Calculated properties

When a slab model of the monoclinic Hf$_{0.5}$Zr$_{0.5}$O$_2$ ($\bar{1}$11) surface (P21/c, free-standing, 5 cation layers) (Hf and Zr in alternate planes, with 1 NH3 taken up on each face per 44 Å² cell) is calculated with r2SCAN+rVV10 (remark: not checked against measurements; sensitive to the arrangement of H; the k-mesh can miss a band edge), the ionisation energy (mean of both faces) is 5.46 eV, the electron affinity (mean of both faces) is 1.30 eV and the calculated band gap (counting any surface states) is 4.2 eV.
When a free-standing (111) film of 3 cation layers cut from monoclinic (P21/c) ZrO2 (bare) is calculated with r2SCAN+rVV10 (remark: not checked against measurements; the k-mesh can miss a band edge), the ionisation energy (mean of both faces) is 7.06 eV, the electron affinity (mean of both faces) is 2.85 eV and the calculated band gap (counting any surface states) is 4.2 eV.
When a Pca2_1 HfO$_2$ (011) slab in vacuum (8 cation layers) (polar axis c, at -1.5% biaxial strain, with 1 × (OH⁻ added on the positive face and H⁺ added on the negative face) per 36 Å² cell) is calculated with HSE06 on r2SCAN+rVV10 geometries (remark: not checked against measurements; sensitive to the arrangement of H; the k-mesh can miss a band edge), the ionisation energy (polarization's positive face) is 7.61 eV, the ionisation energy (polarization's negative face) is 6.49 eV, the electron affinity (polarization's positive face) is 2.43 eV, the electron affinity (polarization's negative face) is 1.31 eV and the calculated band gap (counting any surface states) is 5.2 eV.
We ran r2SCAN+rVV10 on a free-standing (10-10) film of 6 cation layers cut from wurtzite (P63mc) GaN (in-plane lattice relaxed, with areas as cut, bare) (remark: the same calculation in HSE06 missed its lab check; the k-mesh can miss a band edge) and found that its ionisation energy (from the bulk band edge, mean of both faces) is 6.04 eV.
When the 3-cation-layer free-standing (110) slab of α-PbO$_2$-structured TiO$_2$ (Pbcn) (indexed on a 4.5 × 5.5 × 4.9 Å cell, bare) is calculated with r2SCAN+rVV10 (remark: the same calculation in HSE06 missed its lab check; the k-mesh can miss a band edge), the ionisation energy (from the bulk band edge, mean of both faces) is 7.51 eV.
When the 8-cation-layer free-standing (100) slab of NaCl-type MgO (Fm-3m) (2×2 cell, with 2 NH3 taken up on each face per 35 Å² cell) is calculated with one-shot HSE06 on r2SCAN+rVV10 orbitals and geometries (remark: not checked against measurements; sensitive to the arrangement of H; the k-mesh can miss a band edge), the ionisation energy (mean of both faces) is 4.36 eV, the electron affinity (mean of both faces) is 0.70 eV and the calculated band gap (counting any surface states) is 3.7 eV.
We ran one-shot HSE06 on r2SCAN+rVV10 orbitals and geometries on an unsupported monoclinic θ-Al$_2$O$_3$(100) film (C2/m, 6 cation layers) (indexed on a 11.8 × 2.9 × 5.6 Å cell, 2×1 cell, with 1 H2O taken up on each face per 33 Å² cell) (remark: not checked against measurements; sensitive to the arrangement of H; the k-mesh can miss a band edge) and found that its ionisation energy (mean of both faces) is 6.69 eV, its electron affinity (mean of both faces) is 1.10 eV and its calculated band gap (counting any surface states) is 5.6 eV.